Computed values

## Zr (space group P63/mmc), Re on Zr's site
PBEsol on r²SCAN geometries results
remark: not checked against measurements
dissolution energy of Re, referenced to bulk Re: 0.86 eV

## one Zn atom adsorbed on clean p(2×2)-reconstructed Si(100) with asymmetric dimers, unreacted with the surface
HSE06+D3(BJ)//r²SCAN+rVV10 results
remark: the same calculation in r2SCAN+rVV10 missed its lab check
binding energy relative to the free atom (positive = bound): 1.31 eV